Calculated properties

- bixbyite O₃Sc₂, Hᵢ–V_O pair, charge +1, atom: Sc with 5 O at 2.04 to 2.14 Å and 1 H at 2.17 Å, 2.2 Å from the defect: r2SCAN ΔSCF (remark: such values missed their lab check, which had only other elements; the H fills the vacancy) Sc 2p binding energy shift with respect to the corresponding site in the pristine bulk 0.26 eV, Sc 2p binding energy minus its site-averaged value in the defect-free lattice 0.24 eV, initial-state contribution to the Sc 2p core-level shift relative to the same site in the perfect crystal 0.35 eV, final-state term of the Sc 2p CLS (referenced to the equivalent site in the defect-free bulk) -0.09 eV